At the GGA-PBEsol level, RbKBi4 [I-4m2] shows an atomic volume of 35.5 Å^3/atom. According to GFN1-xTB (tight binding), CSi3 [P2/m] has an atomic volume of 16.4 Å^3/atom. At the MACE-MPA-0 (machine-learned potential) level, BaLi2GeSe4 [I-42m] shows an atomic volume of 26.3 Å^3/atom. According to MACE-MPA-0 (machine-learned potential), Al2PAs [R3m] has an atomic volume of 21.9 Å^3/atom. At the PET-OMat-S (machine-learned potential) level, Hf3N4 [I-43d] shows an atomic volume of 15.5 Å^3/atom. At the GGA-PBEsol level, InGaSb2 [P3m1] shows an atomic volume of 31.6 Å^3/atom. At the PET-MAD-S 1.6 (machine-learned potential) level, SnCSi10 [Cm] shows an atomic volume of 19.3 Å^3/atom. According to rev-vdW-DF2, Sn3Ge5S3Se5 [Pm] has an atomic volume of 24.0 Å^3/atom. According to DFT-LDA, ScGeSbTe4 [R3m] has an atomic volume of 28.5 Å^3/atom. According to GGA-PBEsol, luzonite-type AlGa3As4 has an atomic volume of 23.0 Å^3/atom. At the GGA-PBEsol level, Ge3Si [R3m] shows an atomic volume of 22.2 Å^3/atom. At the GGA-PBEsol level, Cd2SiGeO6 [R-3] shows an atomic volume of 9.8 Å^3/atom. According to EAM (force field), CoCu2Ti [P4mm] (remark: doubtful: it relaxed to a cell whose proportions differ from the given one's by over 8%) has an atomic volume of 13.2 Å^3/atom. At the MACE-MPA-0+D3(BJ) (machine-learned potential) level, CdBe4Se5 [I-4m2] shows an atomic volume of 18.9 Å^3/atom. At the GGA-PBEsol level, La2Y2Sc3AlO12 [P-4] shows an atomic volume of 12.0 Å^3/atom. At the MACE-MPA-0 (machine-learned potential) level, PbSnS2 [Pmc21] shows an atomic volume of 26.8 Å^3/atom.